* AlN (aluminum nitride), tungsten substitutional on aluminum (WAl), charge +1, spin 1, about C3v symmetry, nucleus: W with 5 N at 1.97 to 2.72 Å, part of the defect and with the most spin: PBEsol on HSE06 geometries (remark: transition-metal guests' couplings missed their lab check; the orbital term is left out, and may be large; the isotropic part lacks core polarization) dipolar hyperfine constant T(¹⁸³W) (A∥ = A_iso + 2T) 10.7 MHz
* o-HfO2 [Pca21, #29], tungsten substitutional on hafnium (WHf), charge -2, spin 1, about C1 symmetry, nucleus: W with 6 O at 2.09 to 2.32 Å and 1 Hf at 2.88 Å, part of the defect and with the most spin: DD-PBE0 on HSE06 geometries (remark: transition-metal guests' couplings missed their lab check; this charge is never the stable one; the electron may be partly the host's own; the orbital term is left out, and may be large; the isotropic part lacks core polarization) dipolar hyperfine constant T(¹⁸³W) (A∥ = A_iso + 2T) 7.32 MHz